compound, system, functional, substitutional energy [eV]
A15 Nb3Bi, "aluminum substitutional on bismuth, 1 of 8 replaced", r²SCAN, -0.7